First-principles data

wurtzite gallium nitride, B substituting for Ga paired with the Be interstitial (B$_{\mathrm{Ga}}$–Be$_{\mathrm{i}}$), charge +1, spin 1/2, about Cs symmetry, nucleus: B with 3 N at 1.51 to 1.65 Å and 1 Be at 1.89 Å, part of the defect and with the most spin | DD-PBE0 on HSE06 geometries (remark: this charge is never the stable one) | isotropic component of the boron-11 hyperfine interaction 232 MHz | ¹¹B anisotropic hyperfine constant b (A∥ = a + 2b) 32.9 MHz | e²qQ/h for ¹¹B 1.07 MHz | net spin within the atom's Voronoi cell 0.491 electrons
c-boron nitride, O substituting for N paired with a missing B atom (O$_{\mathrm{N}}$–V$_{\mathrm{B}}$), charge 0, spin 1, about C3v symmetry, nucleus: B with 4 N at 1.56 Å, 2.89 Å from the atom with the most spin, mean of 3 alike | PBEsol on HSE06 geometries | isotropic component of the boron-11 hyperfine interaction -0.98 MHz | ¹¹B anisotropic hyperfine constant b (A∥ = a + 2b) 0.34 MHz | e²qQ/h for ¹¹B -0.04 MHz | net spin within the atom's Voronoi cell -0.001 electrons
Si2N2O [Cmc21], B on Si's site next to O on N's site, charge -1, spin 1/2, about C1 symmetry, nucleus: B with 1 O at 1.44 Å, 2 N at 1.54 Å and 1 Si at 2.27 Å, part of the defect and with the most spin | r2SCAN on HSE06 geometries (remark: this charge is never the stable one; in a test radical the isotropic part was over 25% off the all-electron value) | isotropic component of the boron-11 hyperfine interaction 157 MHz | ¹¹B anisotropic hyperfine constant b (A∥ = a + 2b) 33.9 MHz